First-principles data

## As3 Ga2 In2 P1 (space group Fmm2, #42)
PET-OMAD-S (machine-learned potential) results
formation energy: -0.25 eV/atom

## LiCa4B3N6 (space group Im-3m)
r2SCAN results
formation energy: -1.34 eV/atom

## ZnHg3S4 (space group P-43m)
PBEsol results
remark: doubtful
formation energy: -0.32 eV/atom

## Pd2SeO (space group Fmmm)
PBEsol results
formation energy: -0.23 eV/atom

## As1 Bi3 Se6 (space group Cm, #8), 2D sheet, 1L nanosheet
MACE-MPA-0+D3(BJ) (machine-learned potential) results
formation energy: -0.30 eV/atom

## Ge2 Pb1 S1 Se3 Sn1 (space group Cm, #8)
rVV10 results
formation energy: -0.41 eV/atom

## 4H-tin(IV) sulfide, 2D sheet, 1L nanosheet
SevenNet-l3i5+D3(BJ) (machine-learned potential) results
formation energy: -0.46 eV/atom

## C5 Nb2 Si3 (space group Imm2, #44)
PET-MAD-S 1.6 (machine-learned potential) results
formation energy: 0.01 eV/atom

## boron carbide (space group Cm, #8)
PBE results
remark: doubtful: it includes the strain energy of another functional's geometry
formation energy: -0.13 eV/atom
experimental value: B4C (R-3m): formation enthalpy -71 kJ/mol, or -0.147 eV/atom (298 K)

## chalcopyrite CuGaTe2 (space group I-42d)
r2SCAN results
remark: doubtful: it includes the strain energy of another functional's geometry
formation energy: -0.36 eV/atom
experimental value: formation enthalpy -168.2 kJ/mol

## Mo1 S4 W1 (space group C2/m, #12), 2D sheet, 1L nanosheet
vdW-DF-C09 results
remark: doubtful: it includes the strain energy of another functional's geometry
formation energy: -1.05 eV/atom

## AgLiS (space group Cmcm)
PBE results
remark: doubtful: it includes the strain energy of another functional's geometry
formation energy: -0.62 eV/atom

## aluminum nitride (space group F-43m, #216)
r2SCAN results
formation energy: -1.67 eV/atom
experimental value: AlN (P63mc): formation enthalpy -76.5 kcal/mol (298 K)

## platinum(IV) sulfide (space group P-3m1, #164)
MACE-MPA-0+D3(BJ) (machine-learned potential) results
remark: doubtful: it relaxed to a cell whose proportions differ from the given one's by over 8%
formation energy: -0.45 eV/atom
experimental value: formation enthalpy -26 kcal/mol (298 K)

## Cl6 Fe1 Ru1 (space group R3, #146)
LDA results
remark: doubtful: it includes the strain energy of another functional's geometry
formation energy: -0.81 eV/atom

## Al2 As1 P1 (space group Pmn2_1, #31)
LDA results
remark: doubtful: it includes the strain energy of another functional's geometry
formation energy: -0.53 eV/atom